Compound & Space group & Case & Method & Remark & Result \\
\hline
ordered In0.25Ga0.75Se & - & Zn at the In position in a sheet, 1/4 substitution & PET-OMat-S (machine-learned potential) & - & substitution energy E_sub 0.21 eV \\
Ge3 Si1 Sn2 & Cm, no. 8 & - & GGA-PBEsol & doubtful & average DOS within approximately ±0.2 eV of the Fermi level 0.026 states/eV per atom \\
Al1 Co1(10-10) surface & R-3m, no. 166 & d_slab = 6.2 Å & GGA-PBE & - & average DOS within approximately ±0.2 eV of the Fermi level 0.959 states/eV per atom; degree of spin polarisation around E_F -32.13 %; maximum spin magnetic moment on a single atom 1.044 μB \\
alpha-CsCl & Pm-3m & (110) surface, 14.4 Å film & WC & - & electron affinity (EA) 0.83 eV \\
ordered Cd0.25Zn0.75S0.75Te0.125Se0.125 & Pm, no. 6 & - & PET-OMat-S (machine-learned potential) & - & E_f -0.68 eV/atom \\
Ba1 O6 Sn1 Sr1 Ti1 & Pmm2, no. 25 & neutral vacant O site (next to 1 Ti), calculated in a cell of 30 atoms & DFT-LDA & - & theoretical widest DOS gap near the Fermi level E_F 2.651 eV; theoretical E_LUMO − E_HOMO 0.000 eV \\
hexagonal HfB2 & - & neutral vacant B site, calculated in a cell of 24 atoms & r²SCAN & - & mean outward displacement of first-shell atoms from the defect site 0.039 angstrom; maximum host-atom displacement 0.039 angstrom \\
full-Heusler LiIrGa2 & - & - & PET-OMAD-S (machine-learned potential) & - & E_f -0.50 eV/atom \\